Simulation summary

The (110) surface of SnTe5 in P2/m was studied in r2SCAN+rVV10, where its E_surf equals 0.3 J m-2.
Within r2SCAN+rVV10, the (0001) surface of Sr2AsBr in R-3m is found to have an E_surf of 0.5 J m-2.
The (101) surface plane of Al4Ga4Mn4Zr in I4/mmm was studied in r2SCAN, where its E_surf equals 1.5 J m-2.
Within r2SCAN+rVV10, the (132) surface plane of AlGa2N3 in Imm2 is found to have an E_surf of 2.4 J m-2.
Within r2SCAN, the (112) surface plane of Ga3ZnLa in I4mm is found to have an E_surf of 0.8 J m-2.
The (111) surface plane of GaTcRu2 in Fm-3m was studied in r2SCAN, where its E_surf equals 2.5 J m-2.
The (211) surface plane of CdBeGe2As4 in I-42m was studied in r2SCAN+rVV10, where its E_surf equals 0.8 J m-2.
The (11-21) surface plane of AlPtHf in P-62m was studied in r2SCAN, where its E_surf equals 1.8 J m-2.